First-principles data

α-cristobalite SiO2(101) with 4.9 single silanols per nm², O atom (in C4H12NO3Si; bonded to O and Si) of the adsorbed product of the step O-SiMe2(NMe2)* + O3 → O-SiMe(NMe2)(OOOMe)* (earlier: SiMe2(NMe2)2 binds at O-H and loses NMe2 as HNMe2), coverage 0.61 per nm² by PBEsol ΔSCF on r2SCAN+rVV10 geometries (remark: its lab check passed, but had no case like this; the product may have lower forms; less sure, as electrons probably drifted into a level that the hole pulls down) → O 1s core-level binding energy (CLBE, from the surface's pre-adsorption vacuum level, aligned to one measured peak) 537.76 eV, oxygen 1s core-electron binding energy shift (ΔCEBE) from the same level in the substrate -0.18 eV
wurtzite (B4) ZnO with a bare (10-10) surface, O atom (in C5HF6O2; bonded to C, and to Zn of the surface; one of 2 alike) of reacted hexafluoroacetylacetone (enol) (split into C5HF6O2 (on Zn) and H (on O)), coverage 0.75 per nm² by r2SCAN ΔSCF on r2SCAN+rVV10 geometries (remark: its lab check passed, but had no case like this; other products may be lower) → O 1s core-level binding energy (CLBE, from the surface's pre-adsorption vacuum level, aligned to one measured peak) 537.30 eV, oxygen 1s core-electron binding energy shift (ΔCEBE) from the same level in the substrate 1.83 eV, O 1s BE shift from the substrate line (initial-state part only) 0.97 eV, final-state term of ΔE_B(O 1s) relative to the substrate peak 0.86 eV
hydroxylated monoclinic HfO2(001) surface (7.6 bridging OH/nm²), surface O atom (bonded to H and 2 Hf, and to Al of the adsorbate; 0.1 Å above the adsorbate-free surface's top heavy atom) beside the adsorbed product of the step O-H* + AlMe2Cl → O-AlMeCl* + CH4, coverage 0.95 per nm² by HSE06 ΔSCF on r2SCAN+rVV10 geometries (remark: its lab check passed, but had no case like this; the product may have lower forms) → O 1s core-level binding energy (CLBE, from the surface's pre-adsorption vacuum level, aligned to one measured peak) 537.37 eV, oxygen 1s core-electron binding energy shift (ΔCEBE) from the same level in the substrate 2.06 eV
hydroxylated anatase TiO2(001) slab with 4.7 terminally bound OH per nm² of surface, surface O atom (bonded to H and Ti, and to Hf of the adsorbate; 0.5 Å above the adsorbate-free surface's top heavy atom) beside intact adsorbed HfCl4, coverage 0.78 per nm² by r2SCAN ΔSCF on r2SCAN+rVV10 geometries (remark: its lab check passed, but had no case like this; the real surface's full reconstruction is left out) → O 1s core-level binding energy (CLBE, from the surface's pre-adsorption vacuum level, aligned to one measured peak) 537.65 eV, oxygen 1s core-electron binding energy shift (ΔCEBE) from the same level in the substrate 2.00 eV, O 1s BE shift from the substrate line (initial-state part only) 0.63 eV, final-state term of ΔE_B(O 1s) relative to the substrate peak 1.37 eV
clean m-ZrO2(-111), surface O atom (bonded to 3 Zr, and to Ti of the adsorbate; 0.4 Å below the adsorbate-free surface's top heavy atom) beside intact adsorbed Ti(NMe2)4, coverage 0.75 per nm² by HSE06 ΔSCF on r2SCAN+rVV10 geometries (remark: its lab check passed, but had no case like this) → O 1s core-level binding energy (CLBE, from the surface's pre-adsorption vacuum level, aligned to one measured peak) 534.92 eV, oxygen 1s core-electron binding energy shift (ΔCEBE) from the same level in the substrate -0.26 eV
hydroxyl-terminated α-Al2O3(0001) at a bridging OH coverage of 15.3 nm⁻², surface O atom (bonded to H and 2 Al, and to Ti of the adsorbate; level with the adsorbate-free surface's top heavy atom) beside the adsorbed product of the step O-H* + O-TiCl3* → (O)2TiCl2* + HCl (earlier: TiCl4 binds at O-H and loses Cl as HCl), coverage 0.73 per nm² by HSE06 ΔSCF on r2SCAN+rVV10 geometries (remark: its lab check passed, but had no case like this; the product may have lower forms) → O 1s core-level binding energy (CLBE, from the surface's pre-adsorption vacuum level, aligned to one measured peak) 536.23 eV, oxygen 1s core-electron binding energy shift (ΔCEBE) from the same level in the substrate 2.08 eV